1. C18H16CoN6O2S2 [P-1]: r²SCAN+rVV10 shear modulus of elasticity 6.4 GPa, E 17.0 GPa, Poisson's ratio ν 0.34, ρ 1.70 g/cc, bulk modulus B 12.9 GPa, universal anisotropy factor AU 11
2. Ca2In3Zn [Cm]: r²SCAN shear modulus of elasticity 28.5 GPa, E 70.9 GPa, Poisson's ratio ν 0.25, ρ 5.33 g/cc, bulk modulus B 45.7 GPa, universal anisotropy factor AU 0.26
3. BaF10Te2 [C2/c]: r²SCAN+rVV10 shear modulus of elasticity 16.2 GPa, E 42.0 GPa, Poisson's ratio ν 0.30, ρ 5.05 g/cc, bulk modulus B 34.1 GPa, universal anisotropy factor AU 1.2
4. C8H8BrNO2 [P2_1]: r²SCAN+rVV10 shear modulus of elasticity 5.3 GPa, E 14.0 GPa, Poisson's ratio ν 0.31, ρ 1.89 g/cc, bulk modulus B 11.6 GPa, universal anisotropy factor AU 2.3
5. AuBi2Hf6 [P-62m]: r²SCAN shear modulus of elasticity 54.8 GPa, E 143 GPa, Poisson's ratio ν 0.31, ρ 14 g/cc, bulk modulus B 121 GPa, universal anisotropy factor AU 0.28
6. La3Al2Si4 [C2/m]: r²SCAN shear modulus of elasticity 49.1 GPa, E 122 GPa, Poisson's ratio ν 0.25, ρ 4.76 g/cc, bulk modulus B 79.0 GPa, universal anisotropy factor AU 0.40
7. Au2BiPd9 [P4/mmm]: r²SCAN shear modulus of elasticity 40.4 GPa, E 112 GPa, Poisson's ratio ν 0.39, ρ 13.4 g/cc, bulk modulus B 165 GPa, universal anisotropy factor AU 1.5
8. Co5Fe2Si [Pbam]: r²SCAN shear modulus of elasticity 87.9 GPa, E 230 GPa, Poisson's ratio ν 0.31, ρ 8.21 g/cc, bulk modulus B 200 GPa, universal anisotropy factor AU 2.1
9. Cu6LaSr2 [P6/mmm]: r²SCAN shear modulus of elasticity 20.0 GPa, E 53.6 GPa, Poisson's ratio ν 0.34, ρ 5.95 g/cc, bulk modulus B 55.3 GPa, universal anisotropy factor AU 0.14
10. alluaudite Fe2MnNaO12P3: r²SCAN+U shear modulus of elasticity 51.2 GPa, E 132 GPa, Poisson's ratio ν 0.29, ρ 3.58 g/cc, bulk modulus B 102 GPa, universal anisotropy factor AU 0.44 [measured: density = 3.62 g/cm³ (alluaudite, calculated from X-ray cell)]
11. MnSe [P6_3mc]: r²SCAN shear modulus of elasticity 14.4 GPa, E 39.6 GPa, Poisson's ratio ν 0.37, ρ 4.44 g/cc, bulk modulus B 52.1 GPa, universal anisotropy factor AU 0.15 [measured: MnSe (Fm-3m): density = 5.55 g/cm³ (288 K)]
12. AlAuY2 [Amm2]: r²SCAN shear modulus of elasticity 34.6 GPa, E 90.0 GPa, Poisson's ratio ν 0.30, ρ 6.85 g/cc, bulk modulus B 74.3 GPa, universal anisotropy factor AU 1.6
13. C6H18I6N2Pb [P2_1/c]: r²SCAN+rVV10 shear modulus of elasticity 5.4 GPa, E 14.3 GPa, Poisson's ratio ν 0.33, ρ 3.46 g/cc, bulk modulus B 13.8 GPa, universal anisotropy factor AU 1.3
14. Ni4Si3Y2Zn [P-4m2]: r²SCAN shear modulus of elasticity 58.8 GPa, E 155 GPa, Poisson's ratio ν 0.32, ρ 6.25 g/cc, bulk modulus B 142 GPa, universal anisotropy factor AU 0.82
15. SrPd5 [P6/mmm]: r²SCAN shear modulus of elasticity 49.0 GPa, E 130 GPa, Poisson's ratio ν 0.32, ρ 9.24 g/cc, bulk modulus B 120 GPa, universal anisotropy factor AU 0.11 [measured: density = 9.266 g/cm³ (Cu5Ca type)]
16. P3Sc7 [P6_3mc]: r²SCAN shear modulus of elasticity 48.5 GPa, E 122 GPa, Poisson's ratio ν 0.26, ρ 3.42 g/cc, bulk modulus B 83.5 GPa, universal anisotropy factor AU 0.20
17. Ba2F8Hf [Pnma]: r²SCAN shear modulus of elasticity 28.1 GPa, E 72.3 GPa, Poisson's ratio ν 0.29, ρ 6.23 g/cc, bulk modulus B 52.9 GPa, universal anisotropy factor AU 0.35
18. Cr2S4Ti [C2/m]: r²SCAN shear modulus of elasticity 54.6 GPa, E 134 GPa, Poisson's ratio ν 0.23, ρ 3.79 g/cc, bulk modulus B 81.9 GPa, universal anisotropy factor AU 0.15
19. CHf2Pb MAX phase: r²SCAN shear modulus of elasticity 83.1 GPa, E 207 GPa, Poisson's ratio ν 0.24, ρ 13.3 g/cc, bulk modulus B 134 GPa, universal anisotropy factor AU 0.03
20. ordered Hf2In0.5Al0.5 [C2/m]: r²SCAN shear modulus of elasticity 55.7 GPa, E 143 GPa, Poisson's ratio ν 0.29, ρ 11.4 g/cc, bulk modulus B 111 GPa, universal anisotropy factor AU 2.1
21. LaGaSi [P3m1]: r²SCAN shear modulus of elasticity 56.6 GPa, E 135 GPa, Poisson's ratio ν 0.20, ρ 5.78 g/cc, bulk modulus B 70.8 GPa, universal anisotropy factor AU 0.78
22. Ti3ZnN [Cmcm]: r²SCAN shear modulus of elasticity 106 GPa, E 260 GPa, Poisson's ratio ν 0.23, ρ 5.48 g/cc, bulk modulus B 159 GPa, universal anisotropy factor AU 0.11
23. Ti2CS [P63/mmc]: r²SCAN shear modulus of elasticity 141 GPa, E 338 GPa, Poisson's ratio ν 0.20, ρ 4.66 g/cc, bulk modulus B 189 GPa, universal anisotropy factor AU 0.08 [measured: shear modulus = 125 GPa (211 MAX phase), Young's modulus = 290 GPa (211 MAX phase), Poisson's ratio = 0.16 (211 MAX phase), density = 4.62 g/cm³ (theoretical density from lattice parameters), bulk modulus = 191 GPa (MAX phase)]
24. BaZrNb2O8 [P-3m1]: r²SCAN shear modulus of elasticity 23.3 GPa, E 62.4 GPa, Poisson's ratio ν 0.34, ρ 4.12 g/cc, bulk modulus B 63.7 GPa, universal anisotropy factor AU 0.66